monoclinic silver hafnium fluoride (Ag3HfF7) (Cm) by r2SCAN meta-GGA (remark: doubtful: it includes the strain energy of another functional's geometry) => formation energy from the elements -2.5 eV/atom
trigonal sodium indium hafnium fluoride (NaInHfF6) (P312), (10-10)-plane biaxial strain: +3%, cell clamped out of plane by HSE06 hybrid DFT => average distance from each atom to its closest neighbor 2.132 Å, minimum distance from In to its nearest neighbors 2.847 Å, longest In bond length in the first coordination shell 2.970 Å
C51H33Cl3O4S4 (P1), at 2 GPa by HSE06+D3 => computed band gap 3.4 eV
orthorhombic intermetallic Sc2NiGa2 (Amm2) by r2SCAN meta-GGA => length of lattice vector a 3.227 Å, b-axis length 4.159 Å, unit-cell parameter c 12.74 Å, ρ 5.593 g/cm³, average distance from each atom to its closest neighbor 2.563 Å